First-principles data

Experimentally, unstrained Ge (diamond, Fd-3m) has a highest zone-centre phonon of 300.6 cm⁻¹ (Raman). At the PBE level, 4H-germanium in P63/mmc (-1.2% biaxial strain in the (0001) plane) (remark: without LO-TO splitting) shows a highest Γ-point phonon frequency of 287 cm^-1.

According to SevenNet-l3i5 (machine-learned potential), NbWTa2P4 in P3m1 has an average volume per atom of 15.7 Å³ per atom.

According to MACE-MPA-0 (machine-learned potential), AlBiSc2O6 in R3 has an average volume per atom of 12.3 Å³ per atom.

At the PBE+U level, MnEu2Ge2O7 in P-421m shows a formation enthalpy of -2.59 eV per atom.

According to PBE, TaAlPb2O6 in P4/mmm (+1% biaxial strain in the (001) plane) has a lowest zone-center optical phonon frequency (negative if imaginary) of -51.19 cm^-1, an ε∞ (isotropic average) of 6.611 and a long-wavelength refractive index n∞ averaged over polarisation directions of 2.571.

According to r2SCAN+D3(BJ), Hf2SSe2Te in P3m1 (+1.12% shear strain between [11-20] and [0001]) has an E(ε) − E(0) of 0.103 meV per atom and a shear stress of 0.115 GPa.

According to PBE, Co3Mo3Ta2 in Amm2 (at 2.5 GPa) has a longest center-to-vertex distance in the Co coordination polyhedron of 3.133 angstrom and a relative change in volume ΔV/V0 of -1.106 %.

At the PET-OMAD-S (machine-learned potential) level, Sn4Cu3Pt in P2/m shows a lowest zone-center optical phonon frequency (negative if imaginary) of 49.25 cm^-1.

According to PBE, MgLiSn in F-43m (+3% uniaxial strain along [111], other dimensions held) has a density of electronic states g(E) within roughly 0.2 eV on either side of the Fermi level of 0.442 states/eV per atom and a mean carrier speed at the Fermi energy of 8.195 10⁵ m/s.

At the PBE level, GaScO3 in P63/mmc shows an a of 3.324 angstrom, a c-axis length of 11.89 angstrom, a D_calc of 4.746 g/cm^3 and an average nearest-neighbor distance of 1.992 angstrom.

According to r2SCAN, Sn5SiGe6 in P31m (-1% biaxial strain in the (0001) plane) has an E(ε) − E(0) of 2.453 meV per atom and an average in-plane stress (σxx + σyy)/2 (tensile > 0) of -1.481 GPa.

According to PW91, TaLi7O6 in R3 has a calculated electronic band gap of 4.51 eV.

At the LDA level, AuBe5-type Cu5Lu shows a density of electronic states g(E) within roughly 0.2 eV on either side of the Fermi level of 0.539 states/eV per atom.

According to SevenNet-0 (machine-learned potential), AlNi2 in P-3m1 (+1.5% uniaxial strain along [11-20]) has an average volume per atom of 11.6 Å³ per atom.

According to LDA, ordered W0.5Mo0.5Te2 in P-6m2 (remark: doubtful) has a reciprocal of the direction-averaged inverse hole effective mass of 0.545 mₑ.

According to rev-vdW-DF2, SnSi7C4Ge4 in P3m1 has a density of electronic states g(E) within roughly 0.4 eV on either side of the Fermi level of 0.261 states/eV per atom.